According to r2SCAN, Ba<sub>4</sub>Ti<sub>3</sub>O<sub>10</sub> (Fmm2, #42) has a rms displacement along one axis at 298 K (Ba) of 0.075 Å, a rms displacement along one axis at 298 K (Ti) of 0.068 Å and a rms displacement along one axis at 298 K (O) of 0.082 Å.